Crystal, System, Method, Remark, Gallium 2p3/2 ionisation energy referred to the adsorbate-free surface's vacuum level after calibration against a single measured line [eV]
a-InGaZnO4 (6.9 OH/nm²), "surface Ga atom (bonded to 4 O; 4.7 Å below the adsorbate-free surface's top heavy atom) beside the adsorbed product of the step O-Mg(C5H5)* + H2O → O-Mg(OH)* + CpH (earlier: MgCp2 binds at O-H and loses Cp as CpH), coverage = 0.86/nm2", HSE06 ΔSCF on r2SCAN+rVV10 geometries, "its lab check passed, but had no case like this; one small patch, and a learned potential made the glass; the surface is metastable, as it has a lower form; its calibration, in a metal, may not carry over; the product may have lower forms", 1121.63
bare GaN(10-10), "surface Ga atom (bonded to 3 N, and to Br of the adsorbate; 0.1 Å above the adsorbate-free surface's top heavy atom) beside reacted HBr (split into Br (on Ga) and H (on N)), coverage 1.01 per nm²", r2SCAN ΔSCF on r2SCAN+rVV10 geometries, "its lab check passed, but had no case like this; its calibration, in a metal, may not carry over; other products may be lower", 1122.15